| Compound | System | Functional | Remark | log10 of the pseudo-first-order Eyring rate constant per bond in s⁻¹ at 80 °C and 1 mol/L etchant |
|---|---|---|---|---|
| the aqueous cleavage of the Si-N bond of Si(NHSiH3)2F-NHSiH3 (a cluster model of silicon nitride) by water (helped by F⁻) | 3 further explicit waters, etchant at 1 mol/L, associative path | r2SCAN-D4/SMD//B3LYP-D4 | this method missed its lab check; the change with temperature is unreliable; ωB97M-V's Si-N barriers are far below those from measured etch rates | 3.0 |